1. Sr4Sb2N in I4/mmm, (100) surface, 12.6 Å film: DFT-HSE06 work function 3.61 eV
2. indium aluminum arsenide InAl₂As₃ in #31, (1 0 0) surface plane, 8.2 Å thick film: MS0 (remark: doubtful: it includes the strain energy of another functional's geometry) surface energy 0.73 J/m²
3. Ti-Ni compound Ti₂Ni in #227, Sn atom occupying a Ni lattice site (Sn_Ni), 1 of 8 replaced: DFT (LDA) density of states within about 0.4 eV of the Fermi level 1.431 states/eV per atom
4. Sn₅Ge₈Si in #8, In atom occupying a Sn lattice site (In_Sn) (site 2 of 5), 1 of 15 replaced: DFT-PBEsol density of states within about 0.4 eV of the Fermi level 0.114 states/eV per atom
5. wurtzite magnesium telluride, As atom occupying a Mg lattice site (As_Mg), 1 of 18 replaced: DFT-HSE06 theoretical widest gap near the Fermi level 1.257 eV, theoretical gap between filled and empty levels 1.257 eV, net spin moment of the cell 1 μB, largest spin moment on one atom 0.488 μB [experiment: undoped MgTe (β, wurtzite, P63mc): band gap 3.49 eV (direct)]
6. gallium aluminum nitride Ga₂AlN₃ in #20, (1 1 0) surface plane, 12.7 Å thick film: mBEEF (remark: doubtful: it includes the strain energy of another functional's geometry) surface energy 3.52 J/m²
7. BaYAgS2Se in Cmcm, Br substituting for Se, 1 in 6: DFT-r2SCAN theoretical widest gap near the Fermi level 1.932 eV, theoretical gap between filled and empty levels 0.000 eV
8. ordered Mg₀.₅Hg₀.₅Te (1 0 0) surface in #31, 11.5 Å thick film: DFT-r2SCAN electron affinity 3.91 eV
9. Sc₃AsTe₃ in #11: DFT-r2SCAN energy of formation -1.45 eV per atom
10. scandium indium sulfide ScInS₃ in #9, Cl atom occupying a S lattice site (Cl_S) (next to 2 In and 1 Sc), 1 of 18 replaced: r2SCAN+D3(BJ) theoretical widest gap near the Fermi level 1.889 eV, theoretical gap between filled and empty levels 0.000 eV
11. BeAg2SiTe4 in I-4, Au substituting for Ag (site 1 of 2), 1 in 16: r2SCAN+D3(BJ)-ATM+SOC (remark: doubtful: it includes the strain energy of another functional's geometry) substitution energy 0.33 eV
12. dinickel germanide (Ni₂Ge) in #194: DFT-HSE06 density of states within about 0.4 eV of the Fermi level 0.397 states/eV per atom
13. BeZnSi2P4 in Ama2: DFT-PBEsol volume 17.7 Å³ per atom
14. ZnPd₇As₂Te₂ in #139, Bi atom occupying an As lattice site (Bi_As), 1 of 4 replaced: DFT-PBEsol density of states within about 0.4 eV of the Fermi level 0.422 states/eV per atom
15. HfTi2SiC4 in P3m1, In substituting for Ti (site 1 of 2), 1 in 8: TM (remark: doubtful: it includes the strain energy of another functional's geometry) substitution energy 3.64 eV
16. sodium uranium oxide Na₄UO₅ in #87, (0 0 1) surface plane, 9.2 Å thick film: r2SCAN+rVV10 theoretical smallest direct gap 2.130 eV